Computed values

- 4H-SiC(0001), with one OH on each top Si atom, reaction O-H* + MoOCl4 → O-MoOCl3* + HCl, 0.98 nm² cell, gas at 10 Pa: transition-state theory on HSE06-D3(BJ)//r2SCAN+rVV10 (remark: r2SCAN+rVV10 missed its lab check on sticking probabilities; a higher saddle may lie on the way; an electron probably moves on adsorption; its electronic state is in doubt; on the hexagonally stacked one of this polytype's two terraces) Arrhenius activation energy E$_a$ with the adsorbed state as initial state, T = 250 °C 1.05 eV, log k (base 10, k in s⁻¹) for the surface reaction from the adsorbed state at 250 °C 1.1
- hydroxylated monoclinic ZrO2(-111), with 4.5 bridging OH per nm², reaction O-H* + Ru(tmm)(CO)3 → O-Ru(CO)3(tmm·H)* (Ru(tmm)(CO)3 = tricarbonyl(trimethylenemethane)ruthenium) at a full inhibitor layer of acetylacetone (enol) (bound by Hacac + OH* → C5H7O2* + H2O; 3.0 per nm²), less one molecule per cell,, 1.33 nm² cell, gas at 10 Pa: transition-state theory on optB88-vdW//r2SCAN+rVV10 (remark: not checked against measurements; the reference layer relaxed to a lower form; with estimated vibrations) Arrhenius activation energy E$_a$ with the adsorbed state as initial state, T = 250 °C 1.46 eV, log k (base 10, k in s⁻¹) for the surface reaction from the adsorbed state at 250 °C -0.9, log10 of the reverse rate constant in s⁻¹ at 250 °C 5.7, log10(r$_{fwd}$ / s⁻¹) per site at 250 °C, reverse reaction neglected -8.0
- β-Si3N4(0001) with 6.0 OH and 6.0 NH per nm², reaction O-H* + HfCl4 → O-HfCl3* + HCl at a full inhibitor layer of bis(dimethylamino)dimethylsilane (bound by SiMe2(NMe2)2 + H* → SiC4H12N* + C2H7N; 2.0 per nm²), 1.50 nm² cell, gas at 10 Pa: transition-state theory on r2SCAN+rVV10 (remark: not checked against measurements; the slab has a lower form; with estimated vibrations) Arrhenius activation energy E$_a$ with the adsorbed state as initial state, T = 250 °C 1.39 eV, base-10 logarithm of the Arrhenius A factor for reaction from the adsorbed precursor state in s⁻¹ at 250 °C 13.1, log k (base 10, k in s⁻¹) for the surface reaction from the adsorbed state at 250 °C -0.3, log10 of the reverse rate constant in s⁻¹ at 250 °C 10.4, log10 of the probability of reaction per gas-surface collision at 250 °C -10.5
- bare Cu(111) surface, reaction HfCp(NMe2)3 → C11H22HfN3* + H* (by C-H scission; HfCp(NMe2)3 = (cyclopentadienyl)tris(dimethylamido)hafnium) at a full inhibitor layer of aniline (bound by aniline → C6H6N* + ½ H2; 5.4 per nm²), less one molecule per cell,, supercell area 1.48 nm², p$_{gas}$ = 10 Pa: transition-state theory on r2SCAN+rVV10 (remark: not checked against measurements; an unconfirmed saddle; with estimated vibrations) Arrhenius activation energy E$_a$ with the adsorbed state as initial state, T = 250 °C 2.12 eV, base-10 logarithm of the Arrhenius A factor for reaction from the adsorbed precursor state in s⁻¹ at 250 °C 12.7, log k (base 10, k in s⁻¹) for the surface reaction from the adsorbed state at 250 °C -7.7, log10 of the probability of reaction per gas-surface collision at 250 °C -22.1